First-principles data

DFT (r2SCAN) predicts that PdZn15 (space group P-6m2) has a real part of the dielectric function at 633 nm of -13 and a dielectric loss factor ε″ at 633 nm wavelength of 46.
DFT (r2SCAN) gives Rb2BiMoO4(PO4) (space group Ibca) a stiffness matrix element C$_{44}$ of 10.0 GPa, a stiffness matrix element C$_{55}$ of 8.8 GPa and a stiffness matrix element C$_{66}$ of 24.0 GPa.
r²SCAN+rVV10 shifted to the HSE06 gap predicts that C$_{8}$H$_{18}$Cu$_{2}$I$_{2}$N$_{2}$ (space group P2$_{1}$/c, no. 14) has a direct-transition absorption onset at α = 1 × 10⁴ cm⁻¹ of 4.30 eV, a calculated absorption onset relative to the band gap of 0.25 eV, a direct-transition absorption onset at α = 10 × 10⁴ cm⁻¹ of 5.15 eV, an α$_{dir}$(589 nm) of 0.00 per μm and an ideal solar cell efficiency η (thickness L = 0.5 μm, direct absorption) of 0.0 %.
DFT (r2SCAN) predicts that Lu$_{2}$GeO$_{5}$ (space group C2/c, no. 15) has a formation enthalpy of -3.1 eV/atom.